First-principles data

At the rev-vdW-DF2 level, cyclo-CH(SiCl2)CHCHCHCH/NiSi(111) (Ni/Si termination) shows a Si-C bond length within the adsorbate of 1.89 Å and a longest C-C bond length within the adsorbate of 1.55 Å.
According to rev-vdW-DF2, cyclo-CH(SiH2)CHCHCHCH/CoSi(100) (Co/Si termination) has a Si-C bond length within the adsorbate of 1.90 Å and a longest C-C bond length within the adsorbate of 1.55 Å.
At the rev-vdW-DF2 level, c-[CH(SiCl2)CHCHCHCH] adsorbed on NbSi2(10-12) with Si termination shows a Si-C bond length within the adsorbate of 1.91 Å and a longest C-C bond length within the adsorbate of 1.55 Å.
According to rev-vdW-DF2, the cyclic adsorbate CH(SiI2)CHCHCHCH on the Si termination of TiSi(210) (lattice constants a > c > b) (remark: some starts fell apart, so it may be short-lived) has a Si-C bond length within the adsorbate of 1.94 Å and a longest C-C bond length within the adsorbate of 1.55 Å.